Computed values

1. am-In2O3, H atom (of a hydroxyl; nearest O at 0.985 and 2.04 Å; its O has In at 2.24 Å (which has 6 O), In at 2.27 Å (6 O)) at interstitial H (charge -1; as a hydroxyl; nearest metals In at 2.6 Å, In at 2.7 Å, In at 3.0 Å, In at 3.1 Å and In at 3.2 Å): r2SCAN (remark: such values missed their lab check, which had only other elements; a learned potential made the glass; it may ionize in a larger cell; metals trap two of the electrons, and in HSE06 such forms are almost never as stable as charge +1; includes a lasting rearrangement of the glass) ²H C_Q 0.240 MHz, quadrupolar asymmetry parameter ηQ 0.03
2. an isolated pair of neutral C and In atoms, lowest electronic state found, head-on collision, by centre-of-mass energy: scalar-relativistic PBE0 (remark: not checked against measurements) closest-approach distance at 1 eV 1.612 Å, closest-approach distance at 3 eV 1.515 Å, closest-approach distance at 10 eV 1.331 Å, closest-approach distance at 30 eV 1.105 Å, closest-approach distance at 100 eV 0.841 Å, closest-approach distance at 300 eV 0.630 Å
3. iodine adatom layer on the silicon-terminated (112) surface of the tetragonal polymorph of WSi2, supercell area of 1.24 nm²: r²SCAN+rVV10//rev-vdW-DF2 (remark: not checked against measurements) E_f per adsorbate at 0.8 nm⁻² (average, referenced to I2(g)) -1.80 eV, E_f per adsorbate at 1.6 nm⁻² (average, referenced to I2(g)) -1.78 eV, E_f per adsorbate at 3.2 nm⁻² (average, referenced to I2(g)) -1.72 eV, E_f per adsorbate at 4.8 nm⁻² (average, referenced to I2(g)) -1.66 eV
4. uncovered (111) face of CoSi2 with a terminal silicon–cobalt–silicon trilayer, surface Si atom (bonded to 3 Co, and to N and Si of the adsorbate; 0.2 Å above the adsorbate-free surface's top heavy atom) beside reacted SiH3(NiPr2) (split into C6H16NSi (on Co and Si) and H (on Co and Si)), areal coverage of 0.91 per square nanometer: r²SCAN on r²SCAN+rVV10 geometries (remark: other products may be lower) initial-state Bader charge of Si (no core hole) 0.76 e, QTAIM charge of Si in the presence of the core hole, including the hole's charge -0.07 e
5. gaseous [Ge(NEt2)2]2: PBE0-D3(BJ) dipole moment μ 1.14 D, ε_HOMO -5.35 eV, theoretical E_gap (HOMO-LUMO) 5.07 eV, zero-point vibrational correction 1468.1 kJ/mol, standard entropy S° at 298 K 800 J/(mol K), harmonic vibrational frequency of the most intense IR band 3121 1/cm
6. gaseous Ti(NEtMe)⁺, triplet, rearranged, cation of: (ethylmethylamido)titanium: ωB97X-D3(BJ) internuclear separation R(Ti–N) 1.858 Å
7. clean W(110), MoOCl4 adsorbed on a full inhibitor layer of 3-hexyne (bound by hexyne → C6H9* + ½ H2; 3.4 per nm²), surface cell area 1.48 nm²: r²SCAN+rVV10 (remark: the adsorbed precursor is ionized, so this holds only at about one per cell) closest Cl···H contact, Cl of the molecule to H of an inhibitor 2.59 Å, elevation of the precursor's Mo above the highest non-hydrogen atom of the undisturbed layer 2.6 Å, adsorbate net charge from Bader analysis -0.80 e
8. [ReO3F(H2O)2] in aqueous solution, distorted octahedral, S = 0: B3LYP-D4/C-PCM with no outer waters O–H bond length for the most positively charged H 0.973 Å, vibrational ZPE 161.9 kJ/mol, CN(Re) 6